Calculated properties

Si(100)-(2×1), with one H on each dimer atom, C atom (in C4H10O2Sb; bonded to 2 H, O and C; one of 2 alike) of the adsorbed product of the step Si-H* + Sb(OEt)3 → Si-Sb(OEt)2* + EtOH, coverage 0.85 per nm² by r²SCAN on r²SCAN+rVV10 geometries (remark: the product may have lower forms) => Bader charge of C (ground state) 0.48 e, range of the initial-state C 1s shifts over the like atoms (highest less lowest) 0.08 eV
ZrO2(-111) (monoclinic, hydroxylated, bridging OH at 4.5 nm⁻²), C atom (bonded to 3 H and O; one of 3 alike) of intact adsorbed Si(nPr)(OMe)3, 0.75 nm⁻² coverage by r²SCAN on r²SCAN+rVV10 geometries (remark: a bond of the surface opens) => Bader charge of C (ground state) 0.50 e, Bader charge of C (with the core hole, counting its charge) -0.57 e, adsorbate's gain of Bader electrons with the core hole (which overstates the charge transfer) 0.13, range of the initial-state C 1s shifts over the like atoms (highest less lowest) 0.35 eV